DFT results

compound & symmetry & functional & remark & net moment [μB per atom] \\
\hline
LiBiO$_{2}$ & C2/c & r²SCAN & - & 0.00 \\
LaFeF6 & P3 & r2SCAN+U & - & 0.00 \\
Cs$_{2}$AgYCl$_{6}$ & Fm-3m & vdW-DF-cx & - & 0.00 \\
LiBePO$_{4}$ (lithium beryllium phosphate) & P6$_{4}$22 & r2SCAN+rVV10 & - & 0.00 \\
HoBi (holmium monobismuthide) & Fm-3m & r2SCAN+rVV10 & 4f moments left out & 0.00 \\
ZrVAs & I4/mmm & GGA-PBEsol & - & 0.00 \\
Sr$_{6}$C$_{20}$P$_{3}$ & P-1 & r²SCAN & - & 0.00 \\
Ge$_{2}$Se$_{3}$Cl$_{2}$ & Amm2 & rev-vdW-DF2 & - & 0.00 \\
Ba2NF & Pmmn & r²SCAN & - & 0.00 \\
Ga$_{4}$(NH$_{3}$)(NH$_{2}$)Cl$_{9}$ & P1 & r2SCAN+D4 & - & 0.00 \\
LaLu5Ru2Rh2 & P4/mmm & r²SCAN & - & 0.00 \\
LuB$_{2}$C & R-3m & r²SCAN & - & 0.00 \\
CuCdAsSe$_{4}$ & I-4 & r2SCAN+rVV10 & - & 0.00 \\
CaTl$_{2}$P$_{2}$ & P6$_{3}$/mmc & r²SCAN & - & 0.00 \\
W$_{2}$BeB$_{3}$ & Pmm2 & GGA-PBEsol & - & 0.00 \\
BaB$_{2}$S$_{4}$ & P4/nbm & r2SCAN+rVV10 & - & 0.00 \\
LiYSbAs & P4/nmm & r²SCAN & - & 0.00 \\
Hg$_{7}$Sb$_{2}$OF$_{14}$ & P1 & r²SCAN & - & 0.00 \\
LiBeSb & Pnma & r2SCAN+rVV10 & - & 0.00 \\
Cs$_{2}$Ag$_{2}$ZrTe$_{4}$ & P4$_{2}$/mcm & r²SCAN & - & 0.00 \\
W$_{2}$Sb$_{3}$O$_{9}$(BO$_{3}$) & P1 & r²SCAN & - & 0.00 \\
CsReCl$_{4}$ & P4/mmm & rev-vdW-DF2 & - & 0.00 \\
MgP4 & P21/c & r2SCAN+rVV10 & - & 0.00 \\
TaS$_{3}$ (tantalum trisulphide) & P-1 & r2SCAN+rVV10 & - & 0.00 \\